Simulation summary

We ran TM on MgCdTeSe in No. 123 (periodic 1/1 multilayer) and found that its computed Eg is 0.0 eV.
We ran PBEsol+DMFT on the praseodymium iron silicide PrFeSi2 in No. 63 and found that its maximum dynamically screened moment of a d shell in the paramagnetic state is 0.324 μB, its max. d-shell μ_inst is 1.703 μB and its ratio of the quasiparticle effective mass to the band mass is 1.299.
We ran SOGGA11 on Lu4Sb2BiAs in No. 166 (periodic 1/1 multilayer) and found that its DOS near EF (about ±0.4 eV) is 0.157 states/eV per atom.
We ran PET-MAD-S 1.6+D3(BJ) (machine-learned potential) on Ir2TeSeF2 in P3m1 (1 + 1 superlattice) and found that its formation energy is -0.7 eV/atom.